Computed values

| crystal | space group | functional | electronic permittivity by r2SCAN |
|---|---|---|---|
| MgZn$_3$S$_4$ | #215 | r²SCAN | 4.97 |
| Sr$_2$OI$_2$ | #72 | r²SCAN | 3.71 |
| CdSiP$_2$ chalcopyrite | - | r²SCAN | 9.60 |
| CdSc2O4 | Fd-3m | r²SCAN | 4.19 |
| BaGa$_2$SiS$_6$ | #1 | r²SCAN | 5.09 |
| MgSc$_2$O$_4$ | #74 | r²SCAN | 3.80 |
| Tl4SiS4 | Cc | r²SCAN | 7.25 |
| MgHgSn$_2$P$_4$ | #82 | r²SCAN | 10.59 |
| LaGaOSe$_2$ | #29 | r²SCAN | 6.30 |
| K$_2$Mg$_2$Be$_3$F$_{12}$ | #198 | r²SCAN | 1.86 |
| CsNaHfTe$_3$ | #15 | r²SCAN | 5.55 |
| Mg$_2$Cd$_2$TeSe$_3$ | #115 | r²SCAN | 5.52 |
| scheelite ZrGeO$_4$ | - | r²SCAN | 4.54 |
| Sr4TeSe3 | R3m | r²SCAN | 3.57 |
| Lu$_2$TeO$_6$ | #136 | r²SCAN | 3.84 |
| Sb2AsSe2 | C2/m | r²SCAN | 18.61 |